First-principles data

the tetragonal hafnium oxide (100)/orthorhombic AlGaN2(100) [wurtzite (11-20)] interface was studied in r2SCAN+rVV10 with HSE06 band edges, where its valence offset (film less substrate) equals -1.89 eV and its conduction offset (film less substrate) equals 0.0250 eV.
Within r2SCAN+rVV10 with HSE06 band edges, the cubic strontium selenide (100)/cubic ScPdSb(100) interface is found to have a valence offset (film less substrate) of -2.87 eV and a conduction offset (film less substrate) of -0.332 eV.
the tetragonal bismuth oxychloride (001)/chalcopyrite magnesium germanium phosphide (001) interface, coincidence cell 2 was studied in r2SCAN+rVV10 with HSE06 band edges, where its valence offset (film less substrate) equals -2.27 eV and its conduction offset (film less substrate) equals -0.993 eV.
the cubic rubidium bromide (100)/orthorhombic Si2CN4(100) interface was studied in r2SCAN+rVV10 with HSE06 band edges, where its valence offset (film less substrate) equals 0.631 eV and its conduction offset (film less substrate) equals 0.222 eV.
Within r2SCAN+rVV10 with HSE06 band edges, the perovskite calcium stannate (010)/cubic barium magnesium tungstate (100) interface is found to have a valence offset (film less substrate) of -0.0688 eV and a conduction offset (film less substrate) of -0.150 eV.
Within r2SCAN+rVV10 with HSE06 band edges, the cubic barium fluoride (110)/cubic iron monosilicide (110) interface is found to have a valence offset (film less substrate) of -4.99 eV and a conduction offset (film less substrate) of 2.39 eV.
Within r2SCAN+rVV10 with HSE06 band edges, the cubic lithium bromide (110)/tetragonal tin dioxide (110) interface is found to have a valence offset (film less substrate) of 0.784 eV and a conduction offset (film less substrate) of 4.06 eV.
Within r2SCAN+rVV10 with HSE06 band edges, Fm-3m CaF2(111) on Cmcm DyCl3(021) (remark: 4f levels left out) is found to have a valence offset (film less substrate) of -2.67 eV and a conduction offset (film less substrate) of 2.03 eV.
Within r2SCAN+rVV10 with HSE06 band edges, the hexagonal cadmium selenide (10-10)/cubic cesium lead fluoride (100) interface is found to have a valence offset (film less substrate) of -1.07 eV and a conduction offset (film less substrate) of -2.37 eV.
the rhombohedral KLaO2(0001)/anti-Ruddlesden-Popper Ca4P2O(110) interface was studied in r2SCAN+rVV10 with HSE06 band edges, where its valence offset (film less substrate) equals -2.59 eV and its conduction offset (film less substrate) equals 0.507 eV.
the cubic calcium fluoride (110)/tetragonal MgAs4(100) interface was studied in r2SCAN+rVV10 with HSE06 band edges, where its valence offset (film less substrate) equals -4.80 eV and its conduction offset (film less substrate) equals 3.29 eV.
the trigonal magnesium iodide (0001)/rosiaite-type lead metaantimonate (10-11) interface was studied in r2SCAN+rVV10 with HSE06 band edges, where its valence offset (film less substrate) equals 0.349 eV and its conduction offset (film less substrate) equals 1.27 eV.
the cubic zinc sulfide (110)/tetragonal copper indium sulfide (110) interface was studied in r2SCAN+rVV10 with HSE06 band edges, where its valence offset (film less substrate) equals -0.965 eV and its conduction offset (film less substrate) equals 1.25 eV.
the orthorhombic calcium zirconate (001)/perovskite yttrium scandate (001) interface was studied in r2SCAN+rVV10 with HSE06 band edges, where its valence offset (film less substrate) equals -0.522 eV and its conduction offset (film less substrate) equals -1.19 eV.
Pm-3m KMgF3(110) on P-62m CaP(10-10) was studied in r2SCAN+rVV10 with HSE06 band edges, where its valence offset (film less substrate) equals -6.82 eV and its conduction offset (film less substrate) equals 1.95 eV.
the cubic cadmium sulfide (110)/perovskite SrBiO3(10-1) interface, coincidence cell 2 was studied in r2SCAN+rVV10 with HSE06 band edges, where its valence offset (film less substrate) equals 0.155 eV and its conduction offset (film less substrate) equals 1.18 eV.
the cubic sodium bromide (110)/tetragonal cadmium silicon arsenide (101) interface was studied in r2SCAN+rVV10 with HSE06 band edges, where its valence offset (film less substrate) equals -2.21 eV and its conduction offset (film less substrate) equals 1.67 eV.
Within r2SCAN+rVV10 with HSE06 band edges, the rock-salt potassium fluoride (100)/hexagonal gallium nitride (10-10) interface, coincidence cell 2 is found to have a valence offset (film less substrate) of -4.08 eV and a conduction offset (film less substrate) of 1.13 eV.
Fm-3m SrS(100) on Pm-3m BaZrO3(100) was studied in r2SCAN+rVV10 with HSE06 band edges, where its valence offset (film less substrate) equals 1.85 eV and its conduction offset (film less substrate) equals 0.588 eV.
Within r2SCAN+rVV10 with HSE06 band edges, the cubic calcium fluoride (111)/orthorhombic silver copper sulfide (001) interface is found to have a valence offset (film less substrate) of -4.75 eV and a conduction offset (film less substrate) of 3.61 eV.
Within r2SCAN+rVV10 with HSE06 band edges, the cubic sodium chloride (110)/tetragonal Si3Ge(112) [diamond structure (110)] interface, coincidence cell 2 is found to have a valence offset (film less substrate) of -4.43 eV and a conduction offset (film less substrate) of 1.43 eV.
Pnma Mg2SiO4(101) on P63mc GaN(10-10) was studied in r2SCAN+rVV10 with HSE06 band edges, where its valence offset (film less substrate) equals -1.24 eV and its conduction offset (film less substrate) equals 2.34 eV.
Within r2SCAN+rVV10 with HSE06 band edges, the rock-salt magnesium oxide (100)/cubic cobalt aluminate (100) interface is found to have a valence offset (film less substrate) of -0.0145 eV and a conduction offset (film less substrate) of 1.59 eV.
Within r2SCAN+rVV10 with HSE06 band edges, the perovskite lanthanum lutetium oxide (100)/cubic zinc gallate (110) interface is found to have a valence offset (film less substrate) of 0.139 eV and a conduction offset (film less substrate) of 2.28 eV.